According to DFT (r2SCAN), SrMgO2 (I4_1/amd, #141) has a highest zone-centre vibration of the computed cell of 489.0 cm⁻¹. According to hybrid DFT (HSE06), Ag2ZnGeS4 (I-42m) has a highest zone-centre vibration of the computed cell of 383.3 cm⁻¹. According to PET-OMat-S (machine-learned potential), Sn3PbSSe2Te (Pmm2, #25) has a highest zone-centre vibration of the computed cell of 181.3 cm⁻¹. At the DFT-LDA level, CdI2 (R-3m) shows a highest zone-centre vibration of the computed cell of 142.5 cm⁻¹. At the DFT (r2SCAN) level, Zr3PbO8 (C222) shows a highest zone-centre vibration of the computed cell of 758.2 cm⁻¹ and an energy of mixing from PbO2 and ZrO2 in the I41/amd structure of 16.41 meV/atom. According to DFT (PBEsol), Li2SnN2 (P-3m1, #164) has a highest zone-centre vibration of the computed cell of 603.6 cm⁻¹. According to hybrid DFT (HSE06), Li2Ge2AsP (Pm, #6) has a highest zone-centre vibration of the computed cell of 360.6 cm⁻¹. At the MACE-MPA-0+D3(BJ) (machine-learned potential) level, Ba2La4S5O3 (Cm, #8) shows a highest zone-centre vibration of the computed cell of 379.4 cm⁻¹. According to DFT (r2SCAN), BaSrLuBiO6 (F-43m, #216) has a highest zone-centre vibration of the computed cell of 733.5 cm⁻¹. At the SevenNet-l3i5+D3(BJ) (machine-learned potential) level, YSbS4 (P2/m, #10) shows a highest zone-centre vibration of the computed cell of 304.0 cm⁻¹. At the DFT (r2SCAN) level, NaLiCoSnO4 (P2/m) shows a highest zone-centre vibration of the computed cell of 553.8 cm⁻¹ and a largest spin moment on one atom of 2.619 μB. According to r²SCAN+D3(BJ), Te2AsPSe (C2/m, #12) has a highest zone-centre vibration of the computed cell of 291.3 cm⁻¹. According to SevenNet-l3i5 (machine-learned potential), CrRh2Sn (I4/mmm) (+2% uniaxial strain along [110]) has a highest zone-centre vibration of the computed cell of 222.2 cm⁻¹, an energy relative to the unstrained cell of 2.038 meV/atom and a uniaxial stress, positive in tension of 1.969 GPa. According to DFT (r2SCAN), CaO2 (C2/c, #15) has a highest zone-centre vibration of the computed cell of 892.4 cm⁻¹. According to DFT (PBEsol), BeMg3Te4 (P-43m, #215) has a highest zone-centre vibration of the computed cell of 407.8 cm⁻¹. According to DFT (r2SCAN), Sr2PbGeO4 (Pmm2, #25) has a highest zone-centre vibration of the computed cell of 741.9 cm⁻¹. At the DFT (r2SCAN) level, Ta2O5 (Pmmn, #59) (+4.5% biaxial strain in (001), no Poisson relaxation) shows a highest zone-centre vibration of the computed cell of 832.1 cm⁻¹, an energy relative to the unstrained cell of 89.61 meV/atom and a mean in-plane stress, positive in tension of 20.75 GPa. According to DFT (PBEsol), Na2LiH2At (I4/mmm) has a highest zone-centre vibration of the computed cell of 878.2 cm⁻¹ and an energy of mixing from Na3H2At and Li3H2At in the I4/mmm structure of -4.929 meV/atom. At the DFT (r2SCAN) level, K2In2PbSn (P4mm, #99) shows a highest zone-centre vibration of the computed cell of 140.1 cm⁻¹. According to hybrid DFT (HSE06), LiVCoAl (F-43m, #216) has a highest zone-centre vibration of the computed cell of 551.5 cm⁻¹. At the hybrid DFT (HSE06) level, CrFe2ScN (P4/mmm, #123) (remark: doubtful) shows a highest zone-centre vibration of the computed cell of 519.2 cm⁻¹. According to DFT (PBEsol), KNaZnTe2 (I-4m2, #119) has a highest zone-centre vibration of the computed cell of 242.8 cm⁻¹. According to hybrid DFT (HSE06), CuAgZnGeS4 (I-4, #82) has a highest zone-centre vibration of the computed cell of 380.0 cm⁻¹ and an energy of mixing from Cu2ZnGeS4 and Ag2ZnGeS4 in the I-42m structure of 10.70 meV/atom. According to DFT (PBEsol), HfS2 (Pbcn) has a highest zone-centre vibration of the computed cell of 400.8 cm⁻¹.